crystal & space group & system & method & remark & result \\
\hline
SbI3Br2Cl6 & P-1 & at 4.5 GPa & rVV10 & without LO-TO splitting & highest zone-center phonon 342 cm-1 \\
NbSnS2Se2 & P-3m1 & +1.2% biaxial strain in the (0001) plane & r²SCAN+D3(BJ) & - & lattice constant a 3.626 Å; lattice constant c 12.00 Å; density 5.270 g/cm³; mean distance to the nearest neighbour 2.593 Å; shortest distance from Nb to its first shell of neighbours 2.624 Å; longest distance from Nb to its first shell of neighbours 2.624 Å \\
Al5InP6 & C222 & - & DFT-r2SCAN & - & bulk modulus 87 GPa \\
PbHfO3 & R3m & -2.25% biaxial strain in the (0001) plane & DFT-HSE06 & - & strain normal to the (0001) plane 1.901 % \\
ordered Cd0.5Hg0.25Zn0.25S & R3m & uniaxial strain ∥ [1-100]: +2% & PET-OMat-S (machine-learned potential) & without LO-TO splitting & highest zone-center phonon 302 cm-1 \\
ordered Mg0.5Zn0.5Se & R3m & - & optPBE-vdW & without LO-TO splitting & highest zone-center phonon 285 cm-1 \\
Al4As4Ga2NP & Cm & [001], [010] shear strain component = +4.5% & DSH & - & computed band gap 1.14 eV \\
CrP2 & P6_3/mmc & - & SOGGA11 & - & computed band gap 0.24 eV \\